WCo4Rh4 in Cm, +2% biaxial strain in the (100) plane by HSE06 => calculated electronic band gap 0.00 eV
Li2CN2 in I4/mmm, +0.5% biaxial strain in the (001) plane by HSE06@PBE => calculated electronic band gap 4.82 eV
AlMn in P4/mmm, spins up-up-down by HSE06 => calculated electronic band gap 0.00 eV
InMg2NaSe4 in C2 by PBEsol => calculated electronic band gap 1.58 eV
TaVIr2 in P4/mmm, P4/mmm order with 0% unlike pairs by v2-sregTM => calculated electronic band gap 0.00 eV
Al3As2Sb in P31m, on the lattice of Ga3As2Sb by HSE06 => calculated electronic band gap 1.59 eV
Au4Pd3Hf2 in C2/m by AM05 => calculated electronic band gap 0.00 eV
Ni3FeB4 in Pmm2 by r²SCAN => calculated electronic band gap 0.00 eV